Computed values

r2SCAN run on FeNi2Pt6 (space group P4_2/mnm, no. 136) finished: magnetization M = 0.8 Bohr magnetons per atom
r2SCAN run on Ce2NiB10 (space group Pbam, no. 55) finished: plasma energy = 2.46 eV, √⟨v_F²⟩ = 2.30 ×10⁵ m/s, product of resistivity and mean free path = 23.2 ×10⁻¹⁶ Ω m², minimum plasma energy ħω_p = 2.05 eV, maximum plasma frequency = 2.76 eV, resistivity × MFP along the best axis = 18.3 ×10⁻¹⁶ Ω m²
HSE06 run on Cs4SiS4 (space group P42/nmc) finished: calculated minimum direct band gap = 3.84 eV, calculated band gap with SOC = 3.74 eV
r²SCAN+rVV10 shifted to the HSE06 gap run on Cs3Tb2DyTe6 (space group C2/m, no. 12) finished: long-wavelength refractive index = 2.48, electronic part of the relative permittivity (ε_el) = 6.13, optical constant n at 589 nm = 2.77, long-wavelength Δn = 0.113, birefringence value (Δn) at λ = 589 nm = 0.212, direct-transition absorption onset at α = 1 × 10⁴ cm⁻¹ = 2.79 eV
r²SCAN+rVV10 run on C19H13ClO2 (space group P2_1, no. 4) finished: hole effective mass along the b axis = 3.2 m0, effective hole mass along a direction 2° from the a axis = 5.3 m0
r2SCAN run on ScPd6Al5 (space group Cmmm, no. 65) finished: compression modulus = 160 GPa
r2SCAN run on RhHg2 (space group P4/mmm, no. 123) finished: density of states at the Fermi level with spin-orbit coupling = 0.32 per eV per atom
r2SCAN run on AgCuRuF6 (space group P42nm) finished: Ru–F nearest-neighbor distance = 1.93 Å, Cu–F nearest-neighbor distance = 2.03 Å, Ag–F nearest-neighbor distance = 2.27 Å
r2SCAN run on CaAu4Ga2Al (space group R-3m) finished: ε_1 at 633 nm = -8.7, ε_2 at 633 nm = 23
r2SCAN run on Sr2PdPuO6 (space group R-3, no. 148) finished: calculated minimum direct band gap = 0.47 eV, calculated band gap with SOC = 0.31 eV
r²SCAN+rVV10 run on C10H9NO6Zn (space group P-1, no. 2) finished: band gap pressure coefficient = -135 meV/GPa, calculated band-gap deformation potential dE_g/d ln V = 2.17 eV, calculated slope of the minimum direct gap vs. ln(V/V_0) = 1.65 eV, B = 16.1 GPa
r2SCAN run on Sr2Pt2Ga3Sn (space group Cm, no. 8) finished: number of 5s electrons per tin atom in filled states = 1.5, DOS-weighted average of E − E_F over occupied Sn 5s states = -7.45 eV, number of 5p electrons per tin atom in filled states = 2.9, DOS-weighted average of E − E_F over occupied Sn 5p states = -2.96 eV
r²SCAN+rVV10 run on Tl3Ce3InS8 (space group R-3m, no. 166) finished: Tl 6s projected DOS at the Fermi level (states/eV per Tl atom) = 0.003, Tl 6p projected DOS at the Fermi level (states/eV per Tl atom) = 0.006, Ce 5d projected DOS at the Fermi level (states/eV per Ce atom) = 0.011, Ce 4f projected DOS at the Fermi level (states/eV per Ce atom) = 4.87, In 5s projected DOS at the Fermi level (states/eV per In atom) = 0.002, In 5p projected DOS at the Fermi level (states/eV per In atom) = 0.001
r2SCAN run on Na2Pb(CO3)2 (space group R-3, no. 148) finished: effective hole mass parallel to the ab plane = 5.1 m0, hole effective mass along c = 7.5 m0
r²SCAN+rVV10 run on Y2MgSb4 (space group P-4m2) finished: ε_1 at 633 nm = 7.8, ε_2 at 633 nm = 12
r2SCAN run on LaCu11Ga (space group C2/m, no. 12) finished: number of 5d electrons per lanthanum atom in filled states = 2.5, DOS-weighted average of E − E_F over occupied La 5d states = -2.96 eV, number of 4f electrons per lanthanum atom in filled states = 0.2, DOS-weighted average of E − E_F over occupied La 4f states = -2.34 eV, number of 3d electrons per copper atom in filled states = 9.8, DOS-weighted average of E − E_F over occupied Cu 3d states = -3.17 eV